Formula & Symmetry & Functional & Remark & Result \\
\hline
Ba$_3$Mg$_4$Ru$_2$ & I4/mcm & r²SCAN+rVV10 & - & atomic volume 30.4 Å³ per atom \\
Ba$_7$PdIr$_8$F$_{48}$ & P1 & r2SCAN & with spin-orbit coupling & formation energy with respect to competing phases 32 meV per atom \\
ZnBeSi$_2$N$_4$ & Pc & r2SCAN & - & G 150 GPa; tensile modulus 368 GPa \\
MnPd$_2$Cd & P2/m & r2SCAN & - & G 51 GPa; tensile modulus 135 GPa \\